Rb2CdZnP2 (space group P-6m2); BEEF-vdW; compression modulus: 29 GPa
orthorhombic Sc5InN6 (space group Pmmm, #47); SevenNet-0 (machine-learned potential); compression modulus: 187 GPa
tetragonal Ti3Ru2Zn (space group P4/mmm, #123); PET-OMAD-S (machine-learned potential); compression modulus: 165 GPa
monoclinic Sr2ZnNAs (space group P2_1/m, #11); PBEsol; compression modulus: 56 GPa
tetragonal ordered Cd0.8Zn0.2S0.8Te0.2 (space group I-4m2, #119); PBEsol; compression modulus: 59 GPa
Cu2GeS3 (space group Cmc21); PET-OMat-S (machine-learned potential); compression modulus: 73 GPa
cubic Ba3PCl3 (space group Pm-3m, #221); PET-OMat-S (machine-learned potential); compression modulus: 29 GPa
rhombohedral SrMgZn2 (space group R3m, #160); SevenNet-l3i5 (machine-learned potential); compression modulus: 30 GPa
tetragonal CuSc2ZrO (space group P4/mmm, #123); LDA; compression modulus: 138 GPa
trigonal BaIrAsO6 (space group P312, #149); PBEsol; compression modulus: 106 GPa
cubic NiCuIn (space group F-43m, #216); PBEsol; compression modulus: 111 GPa
Cd2Al2SiGeN6 (space group P1); SevenNet-l3i5 (machine-learned potential); compression modulus: 168 GPa
TaAlRu3 (space group Cmcm); PBEsol; compression modulus: 263 GPa
rhombohedral LuGaAl2S6 (space group R3m, #160); MACE-MPA-0+D3(BJ) (machine-learned potential); compression modulus: 62 GPa
Sr3ZnIn2 (space group P4/mmm); PBEsol; compression modulus: 30 GPa
tetragonal PtCu4 (space group I4/m, #87); PET-OMat-S (machine-learned potential); compression modulus: 162 GPa
orthorhombic ZrTaAl (space group Imma, #74); PBEsol; compression modulus: 140 GPa
GeSb2SeTe3 (space group R3m); LDA; compression modulus: 45 GPa
Hf2LiIn (space group P4/mmm); PET-OMat-S (machine-learned potential); compression modulus: 79 GPa
rhombohedral Cs2PbSe2O8 (space group R-3m, #166); MACE-MPA-0 (machine-learned potential); compression modulus: 19 GPa
rhombohedral RaSrF2 (space group R-3m, #166); HSE06; compression modulus: 32 GPa
tetragonal LaMo2Si2C (space group P4/mmm, #123); PBEsol; compression modulus: 180 GPa
trigonal ordered Hf0.5Ti1.5Si (space group P-3m1, #164); PBEsol; compression modulus: 149 GPa
tetragonal Mg2Pt5Cu (space group I4/mmm, #139); PET-OMAD-S (machine-learned potential); compression modulus: 175 GPa
tetragonal ordered LaP0.5Sb0.5 (space group P4/mmm, #123); HSE06; compression modulus: 64 GPa
tetragonal ZrSnTe (space group P4/nmm, #129); PBEsol; compression modulus: 93 GPa
Ca8Zn3Ag (space group P422); PET-OMat-S (machine-learned potential); compression modulus: 26 GPa
orthorhombic Ga5PBi3Sb (space group Imm2, #44); PET-OMat-S (machine-learned potential); compression modulus: 41 GPa
tetragonal SrPd2SnP (space group I4mm, #107); HSE06; compression modulus: 88 GPa
hexagonal Zr3Ti3Ge2Si (space group P-62m, #189); PBEsol; compression modulus: 142 GPa
hexagonal Zr3PtAl3Si2 (space group P-62m, #189); PET-OMat-S (machine-learned potential); compression modulus: 136 GPa
rhombohedral Li2TiCl6 (space group R-3, #148); rVV10; compression modulus: 21 GPa